Simulation summary

Q: What does DFT-r2SCAN give for cubic CSiO$_{4}$ (F$\bar{4}$3m) (remark: doubtful)?
A: The hole mass (harmonic mean over directions) is 1.422 m_e.

Task: estimate the DFT (LDA) result for monoclinic Ga$_{6}$P$_{4}$SbAs (Pm).
Answer: hole mass (harmonic mean over directions) 0.142 m_e

Task: estimate the DFT-r2SCAN result for rhombohedral YAlN$_{2}$ (R$\bar{3}$m).
Answer: hole mass (harmonic mean over directions) 0.465 m_e

Task: estimate the DFT-PBEsol result for pyrite-type CdSe$_{2}$ (biaxial ε$_{∥}$ = +1%, (001) plane).
Answer: hole mass (harmonic mean over directions) 0.383 m_e, energy relative to the unstrained cell 0.920 meV/atom and mean in-plane stress, positive in tension 0.684 GPa

Q: What does PBE+D3(BJ) give for orthorhombic ordered W$_{0.25}$Mo$_{0.75}$S$_{2}$ (Imm2) (+1.5% axial strain in the [100] direction)?
A: The hole mass (harmonic mean over directions) is 0.677 m_e, the energy relative to the unstrained cell is 2.476 meV/atom and the uniaxial stress, positive in tension is 3.150 GPa.

Q: What does DFT-r2SCAN give for Ag2ZnSnS4 (Pmn21)?
A: The hole mass (harmonic mean over directions) is 0.435 m_e and the energy relative to the I-4 structure is 11.05 meV/atom.

Task: estimate the DFT-PBE result for hexagonal NaInGeS$_{4}$ (P6$_{3}$) (at 4 gigapascals) (remark: doubtful).
Answer: hole mass (harmonic mean over directions) 1.494 m_e

Q: What does PBE+D3(BJ) give for rhombohedral SnSb$_{2}$O$_{6}$ (R3)?
A: The hole mass (harmonic mean over directions) is 2.459 m_e, the shear modulus (Hill average) is 17.25 GPa, the Young's modulus (Hill average) is 46.11 GPa, the elastic constant C11 is 71.80 GPa and the elastic constant C12 is 56.99 GPa.

Q: What does SCAN give for monoclinic TiNbNO$_{3}$ (P2$_{1}$) (remark: doubtful)?
A: The hole mass (harmonic mean over directions) is 1.169 m_e.

Q: What does DFT-PBE give for rhombohedral ordered Mg$_{0.5}$Cd$_{0.5}$Te (R3m) (biaxial ε$_{∥}$ = +1.5%, (0001) plane)?
A: The hole mass (harmonic mean over directions) is 0.302 m_e.

Task: estimate the vdW-DF-cx result for rhombohedral ordered Mg$_{0.5}$Cd$_{0.5}$Sn$_{0.5}$Ge$_{0.5}$O$_{3}$ (R3) (biaxial ε$_{∥}$ = -3%, (0001) plane).
Answer: hole mass (harmonic mean over directions) 1.728 m_e, energy relative to the unstrained cell 22.37 meV/atom and mean in-plane stress, positive in tension -10.86 GPa

Task: estimate the DFT-PBE result for orthorhombic SnGePbSiO$_{8}$ (Imm2).
Answer: hole mass (harmonic mean over directions) 1.571 m_e

Q: What does DFT-PBE give for cubic perovskite PbSnO$_{3}$ (Pm$\bar{3}$m) (at 6 gigapascals) (remark: doubtful)?
A: The hole mass (harmonic mean over directions) is 1.436 m_e.

Q: What does DFT (LDA) give for monoclinic HfGeSiO$_{6}$ (P2) (remark: doubtful)?
A: The hole mass (harmonic mean over directions) is 2.598 m_e.

Task: estimate the optB86b-vdW result for B6N5P (R32).
Answer: hole mass (harmonic mean over directions) 0.483 m_e

Task: estimate the DFT-r2SCAN result for ScTaO4 (I-4m2) (+1.5% uniaxial strain along [100]).
Answer: hole mass (harmonic mean over directions) 1.877 m_e, energy relative to the unstrained cell 2.818 meV/atom and uniaxial stress, positive in tension 4.719 GPa

Q: What does PBE+U give for tetragonal Zr$_{2}$HfSiO$_{8}$ (I$\bar{4}$)?
A: The hole mass (harmonic mean over directions) is 2.181 m_e.

Q: What does DFT-PBEsol give for trigonal SnZnSeTe (P3m1) (remark: doubtful: the gap is so narrow that the bands may be inverted)?
A: The hole mass (harmonic mean over directions) is 0.438 m_e.

Q: What does DFT-r2SCAN give for monoclinic ordered InP$_{0.875}$As$_{0.125}$ (Cm) (biaxial ε$_{∥}$ = -2%, (010) plane)?
A: The hole mass (harmonic mean over directions) is 0.183 m_e, the energy relative to the unstrained cell is 8.947 meV/atom and the mean in-plane stress, positive in tension is -2.732 GPa.

Q: What does DFT-PBE give for SnSiC2 (P3m1)?
A: The hole mass (harmonic mean over directions) is 0.516 m_e.

Task: estimate the LAK result for Ga4AlP5 (R3m).
Answer: hole mass (harmonic mean over directions) 0.282 m_e

Task: estimate the DFT-PBE result for Cs2Sn4Cl5Br5 (Cm) (remark: doubtful).
Answer: hole mass (harmonic mean over directions) 3.863 m_e

Q: What does revTPSS give for orthorhombic RbPbI$_{2}$Br (Pmmm)?
A: The hole mass (harmonic mean over directions) is 0.447 m_e.

Task: estimate the DFT (LDA) result for hexagonal PBr$_{3}$ (P6$_{3}$).
Answer: hole mass (harmonic mean over directions) 9.065 m_e, shear modulus (Hill average) 12.15 GPa, Young's modulus (Hill average) 31.26 GPa, elastic constant C11 41.90 GPa and elastic constant C12 14.68 GPa